First-principles data

We ran rev-vdW-DF2//r²SCAN+rVV10 on the reaction HfCp(NMe2)3 → C11H22HfN3* + H* (by C-H scission; HfCp(NMe2)3 = (cyclopentadienyl)tris(dimethylamido)hafnium) at a full inhibitor layer of diethyl sulfide (bound by Et2S → C2H5S* + C2H5*; 2.5 per nm²), less one molecule per cell, on clean Ru(0001) (1.57 nm² surface unit cell) (remark: not checked against measurements) and found that its ΔE‡ relative to the separated reactants is -0.72 eV, its activation barrier from the adsorbed state is 0.76 eV, its ETS(inhibited) − ETS(uninhibited), each at its best site is 1.61 eV and its ΔE_rxn (separated reactants → adsorbed products) is -1.43 eV. We ran rev-vdW-DF2//r²SCAN+rVV10 on the reaction Hf(NMe2)4 → Hf(NMe2)3* + NMe2* (Hf(NMe2)4 = tetrakis(dimethylamido)hafnium) at a full inhibitor layer of acetic acid (bound by AcOH + OH* → C2H3O2* + H2O; 4.1 per nm²) on native oxide of molybdenum, modeled as amorphous MoO3 with 4.1 OH per nm² (1.46 nm² surface unit cell) (remark: not checked against measurements; a lower path may exist; a structure isn't fully relaxed; from a constrained structure, not a true saddle; one patch of a glass that a learned potential made; other bonds change too; the reference layer relaxed to a lower form) and found that its ΔE‡ relative to the separated reactants is -0.82 eV and its ETS(inhibited) − ETS(uninhibited), each at its best site is 0.25 eV. When the reaction [C4H7O2]* + HfCp(NMe2)3 → NMe2* + [C4H7O2]Hf(C5H5)(NMe2)2 (HfCp(NMe2)3 = (cyclopentadienyl)tris(dimethylamido)hafnium) at a full inhibitor layer of butanoic acid (bound by nPrCOOH + NH2* → C4H7O2* + NH3; 4.3 per nm²) on a-Si3N4 slab terminated by NH2 (4.3 nm⁻²) and NH (4.3 nm⁻²) (1.16 nm² surface unit cell) is calculated with HSE06-D3(BJ)//r²SCAN+rVV10 (remark: not checked against measurements; from a constrained structure, not a true saddle; its edge-sharing tetrahedra may be unusually reactive; one patch of a glass that a learned potential made; the slab has a lower form), the ΔE‡ relative to the separated reactants is 6.20 eV and the activation barrier from the adsorbed state is 7.06 eV. When the reaction Ru(tmm)(CO)3 → C7H5O3Ru* + H* (by C-H scission; Ru(tmm)(CO)3 = tricarbonyl(trimethylenemethane)ruthenium) at a full inhibitor layer of 3-hexyne (bound by hexyne → C6H9* + ½ H2; 3.3 per nm²) on bare Mo(110) (1.54 nm² cell) is calculated with rev-vdW-DF2//r²SCAN+rVV10 (remark: not checked against measurements), the ΔE‡ relative to the separated reactants is 2.11 eV, the activation barrier from the adsorbed state is 2.53 eV, the ETS(inhibited) − ETS(uninhibited), each at its best site is 6.71 eV and the ΔE_rxn (separated reactants → adsorbed products) is 0.74 eV. We ran r²SCAN+rVV10 on the reaction [C2H5O]* + HfCl4 → Cl* + [C2H5O]HfCl3 at a full inhibitor layer of ethanol (bound by EtOH + OH* → C2H5O* + H2O; 5.4 per nm²) on amorphous Al2O3 with 7.2 OH/nm² (1.11 nm² surface unit cell) (remark: not checked against measurements; from a constrained structure, not a true saddle; one patch of a glass that a learned potential made; the slab has a lower form) and found that its ΔE‡ relative to the separated reactants is -0.51 eV and its activation barrier from the adsorbed state is 0.46 eV. When the reaction Ru(EtCp)2 → C14H17Ru* + H* (by C-H scission, on the surface's metal atoms; Ru(EtCp)2 = bis(ethylcyclopentadienyl)ruthenium) at a full inhibitor layer of butanethiol (bound by BuSH → C4H9S* + ½ H2; 5.6 per nm²), less one molecule per cell, on TiN (100), bare (1.78 nm² surface unit cell) is calculated with r²SCAN+rVV10 (remark: not checked against measurements; from a constrained structure, not a true saddle; the inhibitors move aside, over an unknown barrier; the reference layer relaxed to a lower form), the ΔE‡ relative to the separated reactants is 2.32 eV, the activation barrier from the adsorbed state is 2.94 eV and the ETS(inhibited) − ETS(uninhibited), each at its best site is 1.99 eV. We ran r²SCAN+rVV10 on the reaction Ru(tmm)(CO)3 → Ru(tmm)(CO)2* + CO (Ru(tmm)(CO)3 = tricarbonyl(trimethylenemethane)ruthenium) at a full inhibitor layer of (dimethylamino)dimethyl(octyl)silane (bound by SiMe2(nOct)(NMe2) + H* → SiC10H23* + C2H7N; 0.7 per nm²) on methyl-terminated amorphous SiO2 with residual OH (2.8 Si-CH3 and 1.4 OH per nm²), a model of SiOCH (1.45 nm² surface unit cell) (remark: not checked against measurements; one patch of a glass that a learned potential made; the slab may have a lower form) and found that its ΔE‡ relative to the separated reactants is 1.43 eV, its activation barrier from the adsorbed state is 1.96 eV, its ETS(inhibited) − ETS(uninhibited), each at its best site is 0.23 eV, its ΔE_rxn (separated reactants → adsorbed products) is 1.11 eV and its ΔE, separated reactants → separated products is 1.33 eV. When the reaction B-N + NH3 → B-NH2 + H-N of one molecule with one B-N bond in a-SiBCN containing 8 at.% H (Si28B24N54C8H10 cell) (for one 1.44 Å bond taken as typical, between an attacked B with 2 N and 1 C nearest neighbours and a leaving N with 2 B and 1 Si at 98° and 129° to the bond) is calculated with r²SCAN+rVV10 (remark: barely checked against measurements; the glass is a bond-switching model; this glass's gap and easiest reactions may be those of defects; probably about 0.2 eV too low, to judge by coupled cluster on molecules; the attacked bond doesn't fully break), the ETS (vs. free gas + empty glass) is 0.91 eV and the Ea (from the molecule's lowest state next to the bond) is 1.24 eV. We ran r²SCAN+rVV10 on the reaction HfCl4 → HfCl3* + Cl* at a full inhibitor layer of ethanethiol (bound by EtSH → C2H5S* + ½ H2; 6.1 per nm²) on clean W(110) (1.48 nm² surface unit cell) (remark: not checked against measurements; an unconfirmed saddle; other bonds change too; the inhibitors move aside, over an unknown barrier) and found that its ΔE‡ relative to the separated reactants is -0.87 eV and its ETS(inhibited) − ETS(uninhibited), each at its best site is 2.15 eV. When the reaction O-H* + Hf(MeCp)2Me(OMe) → O-Hf(MeCp)2Me* + MeOH (Hf(MeCp)2Me(OMe) = methoxo(methyl)bis(methylcyclopentadienyl)hafnium) at a full inhibitor layer of acetylacetone (enol) (bound by Hacac + OH* → C5H7O2* + H2O; 3.3 per nm²) on amorphous HfO2 with 6.7 OH/nm² (1.19 nm² surface unit cell) is calculated with ωB97M-V//r²SCAN+rVV10 (remark: not checked against measurements; a higher saddle may lie on the way; a lower path may exist; a spectator ligand has slipped on or left its metal; a surface atom is drawn up, over an unknown barrier; an unconfirmed saddle; one patch of a glass that a learned potential made), the ΔE‡ relative to the separated reactants is 2.69 eV, the activation barrier from the adsorbed state is 3.55 eV and the ETS(inhibited) − ETS(uninhibited), each at its best site is 3.44 eV. When the reaction HfCp(NMe2)3 → Hf(C5H5)(NMe2)2* + NMe2* (HfCp(NMe2)3 = (cyclopentadienyl)tris(dimethylamido)hafnium) at a full inhibitor layer of benzenethiol (bound by PhSH → C6H5S* + ½ H2; 5.4 per nm²), less one molecule per cell, on clean Cu(111) (1.48 nm² surface unit cell) is calculated with optB88-vdW//r²SCAN+rVV10 (remark: not checked against measurements; a surface atom is drawn up, over an unknown barrier; from a constrained structure, not a true saddle; the inhibitors move aside, over an unknown barrier), the ΔE‡ relative to the separated reactants is 2.63 eV, the activation barrier from the adsorbed state is 3.50 eV and the ETS(inhibited) − ETS(uninhibited), each at its best site is 3.03 eV. When the reaction Ti-O + NH3 → Ti-NH2 + H-O of one molecule with one Ti-O bond in TiO2 in non-crystalline form (scission of one 1.79 Å bond chosen for its low-energy product, with 5 O around the attacked titanium and 2 Ti subtending 138° at the leaving oxygen) is calculated with r²SCAN+rVV10 (remark: barely checked against measurements; a learned potential made the glass; other bonds change too; probably about 0.2 eV too low, to judge by coupled cluster on molecules; the search is unsure in glasses with a metal; the attacked bond doesn't fully break), the ETS (vs. free gas + empty glass) is 0.92 eV and the Ea (from the molecule's lowest state next to the bond) is 1.68 eV. When the reaction Si-C + HF → Si-F + H-C of one molecule with one Si-C bond in non-crystalline SiCN hydrogenated to 39 at.% H (cell formula Si36N22C28H54) (one scissile bond of 1.87 Å picked for a low-energy TS, attacked Si centre bearing 4 C, departing C bearing 1 H and 3 Si at 85°, 104° and 123° to the scissile bond) is calculated with PBE0-D3(BJ) on r²SCAN+rVV10 geometries (remark: barely checked against measurements; the glass is a bond-switching model; probably about 0.2 eV too low, to judge by coupled cluster on molecules), the ETS (vs. free gas + empty glass) is 0.70 eV and the Ea (from the molecule's lowest state next to the bond) is 1.20 eV. When the reaction Ru(tmm)(CO)3 → Ru(tmm)(CO)2* + CO (Ru(tmm)(CO)3 = tricarbonyl(trimethylenemethane)ruthenium) at a full inhibitor layer of acetic acid (bound by AcOH + OH* → C2H3O2* + H2O; 4.5 per nm²) on hydroxylated monoclinic ZrO2(-111), with 4.5 bridging OH per nm² (1.33 nm² cell) is calculated with r²SCAN+rVV10 (remark: not checked against measurements; from a constrained structure, not a true saddle), the ΔE‡ relative to the separated reactants is 2.73 eV, the activation barrier from the adsorbed state is 3.49 eV and the ETS(inhibited) − ETS(uninhibited), each at its best site is 2.03 eV. We ran r²SCAN on r²SCAN+rVV10 geometries on the reaction Si-F + H2O → Si-OH + HF of one molecule with one Si-F bond in 7 at.% F-doped silica glass (SiOF) modeled as Si36F8O68 (r(Si–F) = 1.58 Å, one bond selected for low ETS, attacked Si CN = 1 (F) + 3 (O), leaving F CN = 1 (Si)) (remark: barely checked against measurements; the glass is a bond-switching model; probably about 0.2 eV too low, to judge by coupled cluster on molecules) and found that its ETS (vs. free gas + empty glass) is 0.82 eV and its Ea (from the molecule's lowest state next to the bond) is 0.39 eV. When the reaction Si-CH3 + H2S → Si-SH + CH4 of one molecule with one Si-CH3 bond in OSG (SiCOH) with two methyl groups per three Si atoms (modeled as Si27C18O45H54) (1.84 Å bond selected for a low-energy activated complex, first shell of 3 O and 1 C for the attacked Si, 3 H and 1 Si for the leaving C, Si–C–neighbor angles 109°, 112°, 112°) is calculated with r²SCAN on r²SCAN+rVV10 geometries (remark: barely checked against measurements; the glass is a bond-switching model; probably about 0.2 eV too low, to judge by coupled cluster on molecules), the ETS (vs. free gas + empty glass) is 2.29 eV and the Ea (from the molecule's lowest state next to the bond) is 2.28 eV.